ReRu2Sb (space group I4/mmm, no. 139) / DFT-HSE06 / ΔEf 0.4 eV/atom
ZrS2 (space group R-3m, no. 166) / SCAN+rVV10 / ΔEf -1.8 eV/atom; vs lab value: ZrS2 (hexagonal, P-3m1): formation enthalpy -577.4 kJ/mol (298 K)
Sr4SnGeO8 (space group Cmmm, no. 65) / DFT-r2SCAN / ΔEf -2.7 eV/atom
Co3RhAl4 (space group Im-3m, no. 229) / MACE-MPA-0 (machine-learned potential) / ΔEf -0.7 eV/atom
Ni4Cu5Ru3 (space group P3m1, no. 156) / DFT-PBEsol / ΔEf 0.3 eV/atom
CaCuAuSn2 (space group P2/c, no. 13) / SevenNet-0 (machine-learned potential) / ΔEf -0.4 eV/atom
beta-PbO2 (space group P42/mnm) / MS1 / ΔEf -0.8 eV/atom; vs lab value: formation enthalpy -277 kJ/mol, or -0.957 eV/atom (tetragonal)
Zr3RhFe2Al3 (space group P-62m, no. 189) / optPBE-vdW / ΔEf -0.6 eV/atom
Sn2TiS2Se4 (space group P-3m1) / TPSS (remark: doubtful: it includes the strain energy of another functional's geometry) / ΔEf -0.6 eV/atom
YZnIn (space group P63/mmc) / AM05 (remark: doubtful: it includes the strain energy of another functional's geometry) / ΔEf -0.5 eV/atom
YLuCd2P2O2 (space group P2/m, no. 10) / DFT (LDA) (remark: doubtful: it includes the strain energy of another functional's geometry) / ΔEf -1.8 eV/atom
RbAgSiBr6 (space group P312, no. 149) / DFT (LDA) / ΔEf -1.1 eV/atom
Mg2LuSbO6 (space group R3) / DFT-HSE06 / ΔEf -2.6 eV/atom
Au2CdSiS3Te (space group Cm, no. 8) / MS2 (remark: doubtful: it includes the strain energy of another functional's geometry) / ΔEf -0.2 eV/atom
BaRuPF (space group P4/nmm, no. 129) / MS-PBEl (remark: doubtful: it includes the strain energy of another functional's geometry) / ΔEf -2.0 eV/atom
Ag2TeCl6 (space group R-3, no. 148), ordered R-3 structure with 33% unlike-atom pairs / DFT (LDA) (remark: doubtful: it includes the strain energy of another functional's geometry) / ΔEf -0.8 eV/atom